First-principles data

DFT (r2SCAN) run on CaFe2PN in Cmcm finished: vibrational Helmholtz free energy at 50 K = 55 meV per atom, vibrational Helmholtz free energy at 100 K = 54 meV per atom, vibrational Helmholtz free energy at 200 K = 44 meV per atom, vibrational Helmholtz free energy at 298 K = 26 meV per atom, vibrational Helmholtz free energy at 600 K = -67 meV per atom, vibrational Helmholtz free energy at 1000 K = -249 meV per atom
DFT (r2SCAN) run on Cs2KRhF6 in Fm-3m finished: vibrational Helmholtz free energy at 50 K = 39 meV per atom, vibrational Helmholtz free energy at 100 K = 34 meV per atom, vibrational Helmholtz free energy at 200 K = 14 meV per atom, vibrational Helmholtz free energy at 298 K = -15 meV per atom, vibrational Helmholtz free energy at 600 K = -147 meV per atom, vibrational Helmholtz free energy at 1000 K = -380 meV per atom
r2SCAN+rVV10 run on RbMgCl3 (rubidium magnesium trichloride) in P63/mmc finished: vibrational Helmholtz free energy at 50 K = 28 meV per atom, vibrational Helmholtz free energy at 100 K = 22 meV per atom, vibrational Helmholtz free energy at 200 K = -1 meV per atom, vibrational Helmholtz free energy at 298 K = -36 meV per atom, vibrational Helmholtz free energy at 600 K = -184 meV per atom, vibrational Helmholtz free energy at 1000 K = -439 meV per atom
DFT (r2SCAN) run on ZnF3 in R-3c finished: vibrational Helmholtz free energy at 50 K = 46 meV per atom, vibrational Helmholtz free energy at 100 K = 44 meV per atom, vibrational Helmholtz free energy at 200 K = 31 meV per atom, vibrational Helmholtz free energy at 298 K = 9 meV per atom, vibrational Helmholtz free energy at 600 K = -99 meV per atom, vibrational Helmholtz free energy at 1000 K = -300 meV per atom
r2SCAN+rVV10 run on CsYCdSe3 in Cmcm finished: vibrational Helmholtz free energy at 50 K = 20 meV per atom, vibrational Helmholtz free energy at 100 K = 13 meV per atom, vibrational Helmholtz free energy at 200 K = -15 meV per atom, vibrational Helmholtz free energy at 298 K = -54 meV per atom, vibrational Helmholtz free energy at 600 K = -219 meV per atom, vibrational Helmholtz free energy at 1000 K = -499 meV per atom
r2SCAN+U+rVV10 run on CrI3 (chromic iodide) in C2/m finished: vibrational Helmholtz free energy at 50 K = 20 meV per atom, vibrational Helmholtz free energy at 100 K = 13 meV per atom, vibrational Helmholtz free energy at 200 K = -15 meV per atom, vibrational Helmholtz free energy at 298 K = -56 meV per atom, vibrational Helmholtz free energy at 600 K = -222 meV per atom, vibrational Helmholtz free energy at 1000 K = -503 meV per atom
r2SCAN+U run on Sr2YFe3O8 in P4/mmm finished: vibrational Helmholtz free energy at 50 K = 58 meV per atom, vibrational Helmholtz free energy at 100 K = 56 meV per atom, vibrational Helmholtz free energy at 200 K = 46 meV per atom, vibrational Helmholtz free energy at 298 K = 27 meV per atom, vibrational Helmholtz free energy at 600 K = -67 meV per atom, vibrational Helmholtz free energy at 1000 K = -249 meV per atom
DFT (r2SCAN) run on SrF2 (strontium difluoride) in P-62m finished: vibrational Helmholtz free energy at 50 K = 39 meV per atom, vibrational Helmholtz free energy at 100 K = 37 meV per atom, vibrational Helmholtz free energy at 200 K = 22 meV per atom, vibrational Helmholtz free energy at 298 K = -2 meV per atom, vibrational Helmholtz free energy at 600 K = -119 meV per atom, vibrational Helmholtz free energy at 1000 K = -332 meV per atom